{"compound": "amorphous 3:2:1 indium-gallium-zinc oxide", "system": "O atom (bonded to 3 In and 1 Ga; 2.60 Å from the defect) at an O vacancy (charge 0; the missing O was bonded to 2 In and 2 Ga; nearest metals In at 2.1 Å, In at 2.1 Å, Ga at 2.1 Å, Ga at 2.4 Å and In at 3.5 Å)", "method": "LAK on r2SCAN geometries", "remark": "such values missed their lab check; a learned potential made the glass", "NQCC C_Q for ¹⁷O [MHz]": -3.38}
{"compound": "single Ni atom on freestanding GaS monolayer with one S vacancy in the top S layer", "system": "landing site when arriving from above, periodic 63-atom sheet", "method": "r2SCAN+rVV10", "highest occupied molecular orbital (HOMO) energy with respect to the vacuum on the atom's side of the sheet [eV]": -6.22, "E_LUMO − E_vac (atom side) [eV]": -3.91}
{"compound": "AlMe3 adsorbed on bare anatase TiO2(101)", "system": "coverage 0.86 per nm², intact", "method": "HSE06-D3//r2SCAN+rVV10", "remark": "not checked against measurements; counts from the monomer, though the vapour can be largely dimers", "ΔE_ads (negative means binding) [eV]": -1.80}
{"compound": "ligand redistribution MoO₂Cl₂(g) + Zn(C₂H₅)₂(g) → MoO₂(C₂H₅)Cl(g) + Zn(C₂H₅)Cl(g)", "method": "r2SCAN-D4//ωB97X-D3(BJ)", "remark": "not checked against measurements", "enthalpic barrier at 298 K from infinitely separated reactants along the singlet reaction path [kJ mol⁻¹]": -3.2}